Simulation summary

formula & symmetry & system & method & remark & result & measured \\
\hline
tetragonal ThGeO4 & I4_1/amd & - & DFT (PBEsol) & - & static dielectric constant 14.3 & - \\
ZrHfO4 & I-4m2 & (100) surface, 8.0 Å film & DFT (PBEsol) & - & ionization potential 6.78 eV & - \\
hexagonal MoPI & P6_3mc & 2D sheet, 3 layers thick & PBE+D3(BJ) & - & mean distance to the nearest neighbour 2.551 Å; height between the outermost atoms 15.92 Å; mean spacing of the layers 6.209 Å & - \\
trigonal VTi2CN2 & P3m1 & neutral Ti monovacancy (v_Ti) (next to 6 N), periodic cell with 24 atoms & DFT (PBEsol) & - & mean outward shift of the defect site's first shell of neighbours 0.053 Å; largest shift of a host atom 0.117 Å & - \\
GaAlSb2 & Cm & - & DFT-LDA & - & lattice constant a 15.99 Å; lattice constant b 4.300 Å; lattice constant c 10.26 Å & - \\
KLaPdO3 & C2/m & - & DFT (PBE) & - & formation energy -2.00 eV per atom & - \\
rhombohedral PtCo3Si4 & R3 & - & DFT (PBE) & - & density of states within about 0.4 eV of the Fermi level 0.351 states/eV per atom & - \\
trigonal NbWS2Se2 & P3m1 & substitutional Cr impurity at the Nb site (Cr_Nb), 1 out of 4 & PBE+D3(BJ) & - & lattice constant a 3.260 Å; lattice constant c 12.33 Å; mean distance from the doped site to its 6 nearest neighbours 2.418 Å; change in volume per atom -1.623 % & - \\
orthorhombic GaInPAs & Pmm2 & substitutional Sn impurity at the In site (Sn_In), x_Sn = 12.5% & PBE+D3(BJ) & - & calculated gap between filled and empty levels 0.000 eV & - \\
hexagonal MoHfN2 & P-6m2 & (11-20)-oriented surface, slab thickness = 8.8 Å & MACE-MPA-0 (machine-learned potential) & - & surface energy 1.49 J/m² & - \\
trigonal MoTaCN & P3m1 & (11-20)-oriented surface, slab thickness = 4.4 Å & r2SCAN+SOC & - & calculated band gap 0.00 eV & - \\
rock-salt MgO & - & neutral interstitial F (F_i), supercell of 54 atoms, under magnesium-rich conditions & r2SCAN+rVV10 & - & formation energy 2.36 eV & - \\
rock-salt AgCl & Fm-3m & (110) surface, 9.6 Å film & r2SCAN meta-GGA & - & ionization potential 5.79 eV & AgCl (Fm-3m): ionisation energy = 7.55 eV (UPS) \\
orthorhombic MoWTa & Fmm2 & (100)-oriented surface, slab thickness = 6.4 Å & DFT (PBE) & - & density of states within about 0.2 eV of the Fermi level 1.319 states/eV per atom & - \\
In3GaP4 & Cm & (010) surface, 10.2 Å film & DFT (PBEsol) & - & surface energy 0.70 J/m² & - \\
HfTi7N4 & Amm2 & C substituting for N (site 1 of 3), 1 in 8 & r2SCAN meta-GGA & - & substitution energy 1.85 eV & - \\
orthorhombic RuTiCaBaO6 & Pmmm & - & r2SCAN meta-GGA & - & volume 12.1 Å³ per atom & - \\
rutile HfO2 & - & (001)-oriented surface, slab thickness = 8.1 Å & SevenNet-0 (machine-learned potential) & - & surface energy 1.94 J/m² & - \\
WAsBr & - & sheet, under +2% of biaxial strain in its plane & DFT (PBEsol) & doubtful & ionization potential 5.91 eV & - \\
rhombohedral BiSbTe3 & R3m & 2D sheet, 1-layer slab & PBEsol+D3(BJ) & doubtful: it includes the strain energy of another functional's geometry & cleavage energy 0.72 J/m² & - \\
orthorhombic TaTiSi4 & F222 & substitutional Ni impurity at the Si site (Ni_Si) (14-fold site), 1 out of 24 & r2SCAN+rVV10 & - & density of states within about 0.4 eV of the Fermi level 0.320 states/eV per atom & - \\
trigonal Pb2K2Si2O7 & P-3 & (10-10)-oriented surface, slab thickness = 5.0 Å & MACE-MPA-0 (machine-learned potential) & - & surface energy 0.43 J/m² & - \\
PdNiGe2 & Pmn21 & (100) surface, 3.5 Å film & r2SCAN meta-GGA & - & density of states within about 0.2 eV of the Fermi level 0.539 states/eV per atom & - \\
WMo2VSO7 & Cm & - & PBE+D3(BJ) & - & mean distance from S to its 3 nearest neighbours 2.340 Å; mean distance from O to its 3 nearest neighbours 2.021 Å & - \\